Calculated properties

Hf3Rh4Zn (R-3m) | r2SCAN | N(EF) with SOC 0.79 per eV per atom | spin-orbit-corrected cohesive energy E_coh 5.96 eV atom⁻¹
monoclinic Mn₃Am₂Sb₄S₁₂ (No. 12) | r2SCAN | N(EF) with SOC 0.52 per eV per atom
rhombohedral Sc₃ZrAu₄ (No. 166) | r2SCAN | N(EF) with SOC 0.84 per eV per atom
orthorhombic BaPt₂Sn (No. 59) | r2SCAN | N(EF) with SOC 0.41 per eV per atom
orthorhombic Ca₆PdPt₂ (No. 71) | r2SCAN | N(EF) with SOC 0.26 per eV per atom
tetragonal La₂CuAu₃Ga₄ (No. 115) | r2SCAN | N(EF) with SOC 0.53 per eV per atom
rhombohedral Y₈Sn₃BiTe₄ (No. 166) | r2SCAN+rVV10 | N(EF) with SOC 0.20 per eV per atom
orthorhombic SrCa₂Au₃ (No. 65) | r2SCAN | N(EF) with SOC 0.62 per eV per atom
tetragonal Y₂RuIr₃Si₄ (No. 115) | r2SCAN | N(EF) with SOC 0.41 per eV per atom | spin-orbit-corrected cohesive energy E_coh 6.29 eV atom⁻¹
Hf3Mn2Ga4 (C2/m) | r2SCAN | N(EF) with SOC 0.45 per eV per atom
AuInTe2 (P-4m2) | r2SCAN+rVV10 | N(EF) with SOC 0.005 per eV per atom
hexagonal ScIrAl (No. 189) | r2SCAN | N(EF) with SOC 0.61 per eV per atom | spin-orbit-corrected cohesive energy E_coh 5.65 eV atom⁻¹
orthorhombic Na₂PuCdSb₂ (No. 26) | r2SCAN+rVV10 | N(EF) with SOC 0.53 per eV per atom
monoclinic IrZn₈Ga₂ (No. 12) | r2SCAN | N(EF) with SOC 0.26 per eV per atom
monoclinic Y₆AsTe₃Se₂ (No. 12) | r2SCAN+rVV10 | N(EF) with SOC 0.36 per eV per atom
hexagonal La₃Mg₃Ir₂Pt (No. 189) | r2SCAN | N(EF) with SOC 0.48 per eV per atom | spin-orbit-corrected cohesive energy E_coh 4.59 eV atom⁻¹
Fr4RbHg3F12 (Im-3m) | r2SCAN | N(EF) with SOC 0.27 per eV per atom
orthorhombic Ca₂RuIrGe₂ (No. 72) | r2SCAN | N(EF) with SOC 0.53 per eV per atom
monoclinic TiTaF (No. 8) | r2SCAN+rVV10 | N(EF) with SOC 0.76 per eV per atom | spin-orbit-corrected cohesive energy E_coh 6.17 eV atom⁻¹
orthorhombic Ba₇Te₅Se (No. 63) | r2SCAN+rVV10 | N(EF) with SOC 0.30 per eV per atom
monoclinic Ba₂CoIr₃O₁₂ (No. 12) | r2SCAN+U | N(EF) with SOC 0.40 per eV per atom
tetragonal Hf₃Co₂Ir (No. 123) | r2SCAN | N(EF) with SOC 0.53 per eV per atom | spin-orbit-corrected cohesive energy E_coh 6.24 eV atom⁻¹
tetragonal NpRu₂Si₂ (No. 139) | r2SCAN | N(EF) with SOC 0.51 per eV per atom
rhombohedral Hf₃V₈Mo (No. 160) | r2SCAN | N(EF) with SOC 1.47 per eV per atom
tetragonal Cr₄Pt₁₅Cu (No. 123) | r2SCAN | N(EF) with SOC 1.20 per eV per atom | spin-orbit-corrected cohesive energy E_coh 5.03 eV atom⁻¹
TiW2Cr (F-43m) | r2SCAN | N(EF) with SOC 0.89 per eV per atom | spin-orbit-corrected cohesive energy E_coh 5.75 eV atom⁻¹
monoclinic Ca₂AgSn₂ (No. 12) | r2SCAN | N(EF) with SOC 0.33 per eV per atom
monoclinic TaNb₄Pt (No. 11) | r2SCAN | N(EF) with SOC 0.79 per eV per atom | spin-orbit-corrected cohesive energy E_coh 6.59 eV atom⁻¹
WIr5Al4 (P4/mmm) | r2SCAN | N(EF) with SOC 0.20 per eV per atom | spin-orbit-corrected cohesive energy E_coh 6.23 eV atom⁻¹
orthorhombic Ti₃Ta₃Ge₄ (No. 38) | r2SCAN | N(EF) with SOC 0.33 per eV per atom
monoclinic Na₃Mn₂PuS₆ (No. 12) | r2SCAN | N(EF) with SOC 0.33 per eV per atom
TiW7 (R-3m) | r2SCAN | N(EF) with SOC 0.35 per eV per atom | spin-orbit-corrected cohesive energy E_coh 7.29 eV atom⁻¹